LAK on r2SCAN geometries run on amorphous In-Ga-Zn oxide (In:Ga:Zn = 3:2:1), O atom (bonded to 4 In; 3.38 Å from the defect) at an O vacancy with one H 2.4 Å away (charge -1; as H on metal; the missing O was bonded to 1 In, 1 Ga and 2 Zn; the metals nearest to the vacant site are In at 1.7 Å, In at 1.9 Å, Ga at 2.5 Å, In at 2.5 Å and In at 3.4 Å) (remark: such values missed their lab check; a learned potential made the glass; it may ionize in a larger cell; metals trap two of the electrons, and in HSE06 such forms are almost never as stable as charge +1) finished: ¹⁷O C_Q = -1.20 MHz
HSE06 on r2SCAN geometries run on amorphous Ga-Zn oxide (Ga:Zn = 1:1), O atom (bonded to 1 Ga and 2 Zn; 3.42 Å from the defect) at an O vacancy holding one H (charge +1; as H on metal; the missing O was bonded to 1 Ga and 3 Zn; nearest metals Ga at 1.9 Å, Zn at 2.1 Å, Zn at 2.7 Å, Ga at 2.8 Å and Zn at 3.1 Å) (remark: such values missed their lab check; a learned potential made the glass) finished: ¹⁷O C_Q = 5.01 MHz
HSE06 on r2SCAN geometries run on amorphous In-Ga oxide (In:Ga = 3:1), O atom (bonded to 3 In at 2.09 to 2.15 Å), defect-free, quenched sample 5 (remark: such values missed their lab check; a learned potential made the glass) finished: ¹⁷O C_Q = 5.06 MHz
LAK on r2SCAN geometries run on amorphous In-Ga-Zn oxide (In:Ga:Zn = 1:2:1), O atom (bonded to 2 Ga and 1 Zn; 3.68 Å from the defect) at an O vacancy (charge 0; the missing O was bonded to 1 In, 1 Ga and 1 Zn; nearest metals Ga at 1.6 Å, Zn at 1.8 Å, In at 2.5 Å, Zn at 3.2 Å and Ga at 3.3 Å) (remark: such values missed their lab check; a learned potential made the glass) finished: ¹⁷O C_Q = 5.29 MHz
r2SCAN run on a-In-Zn-O (cation ratio In:Zn = 1:1), O atom (bonded to 4 In; to 3 In without the defect; 2.56 Å from the defect) at an O vacancy with one H 3.4 Å away (charge -1; as H on metal; the missing O was bonded to 3 In and 1 Zn; the metals nearest to the vacant site are Zn at 1.6 Å, In at 1.9 Å, In at 1.9 Å, In at 2.8 Å and In at 3.4 Å) (remark: such values missed their lab check; a learned potential made the glass; it may ionize in a larger cell; metals trap two of the electrons, and in HSE06 such forms are almost never as stable as charge +1) finished: ¹⁷O C_Q = 2.30 MHz, asymmetry parameter of the nuclear quadrupole interaction = 0.37
LAK on r2SCAN geometries run on amorphous-phase Ga2O3, O atom (bonded to 3 Ga; 3.75 Å from the defect) at an O vacancy holding two H (charge +2; as one H on metal and a hydroxyl; the missing O was bonded to 3 Ga; nearest metals Ga at 1.7 Å, Ga at 2.1 Å, Ga at 2.9 Å, Ga at 3.3 Å and Ga at 3.4 Å) (remark: such values missed their lab check; a learned potential made the glass) finished: ¹⁷O C_Q = 5.83 MHz
r2SCAN run on amorphous In-Zn oxide (In:Zn = 5:1), O atom (bonded to 2 In and 1 Zn at 1.99 to 2.09 Å), defect-free, quenched sample 3 (remark: such values missed their lab check; a learned potential made the glass) finished: ¹⁷O C_Q = 3.60 MHz, asymmetry parameter of the nuclear quadrupole interaction = 0.58
HSE06 on r2SCAN geometries run on amorphous indium gallium zinc oxide with an atomic ratio of In:Ga:Zn = 1:3:6, O atom (bonded to 3 Zn; 3.45 Å from the defect) at an O vacancy holding two H (charge +2; as one H on metal and a hydroxyl; the missing O was bonded to 2 Ga and 1 Zn; nearest metals Ga at 1.8 Å, Ga at 1.9 Å, Zn at 2.6 Å, Zn at 3.2 Å and Ga at 3.4 Å) (remark: such values missed their lab check; a learned potential made the glass) finished: ¹⁷O C_Q = 3.96 MHz
LAK on r2SCAN geometries run on a-In-Ga-O (cation ratio In:Ga = 1:2), O atom (bonded to 3 Ga; 3.59 Å from the defect) at an O vacancy (charge +2; the missing O was bonded to 1 In and 2 Ga; nearest metals Ga at 2.0 Å, Ga at 2.3 Å, In at 2.5 Å, Ga at 2.9 Å and Ga at 3.1 Å) (remark: such values missed their lab check; a learned potential made the glass; the sign means little, as η is near 1) finished: ¹⁷O C_Q = 5.03 MHz
LAK on r2SCAN geometries run on amorphous indium gallium zinc oxide with an atomic ratio of In:Ga:Zn = 2:1:3, O atom (bonded to 1 In and 3 Zn; 3.22 Å from the defect) at an O vacancy (charge 0; the missing O was bonded to 2 In, 1 Ga and 1 Zn; nearest metals In at 1.7 Å, Zn at 1.9 Å, Ga at 2.1 Å, In at 2.7 Å and Zn at 3.7 Å) (remark: such values missed their lab check; a learned potential made the glass) finished: ¹⁷O C_Q = 2.13 MHz
r2SCAN run on amorphous In-Ga oxide (In:Ga = 1:5), O atom (bonded to 3 Ga at 1.82 to 1.96 Å) (the higher in coupling of 2 such), defect-free, quenched sample 5 (remark: such values missed their lab check; a learned potential made the glass) finished: ¹⁷O C_Q = 5.93 MHz, asymmetry parameter of the nuclear quadrupole interaction = 0.44
HSE06 on r2SCAN geometries run on amorphous In-Zn oxide (In:Zn = 1:5), O atom (bonded to 1 In and 3 Zn; 3.89 Å from the defect) at interstitial H (charge +1; as a hydroxyl; nearest metals Zn at 2.4 Å, Zn at 2.4 Å, Zn at 2.5 Å, Zn at 2.8 Å and Zn at 2.8 Å) (remark: such values missed their lab check; a learned potential made the glass) finished: ¹⁷O C_Q = 3.54 MHz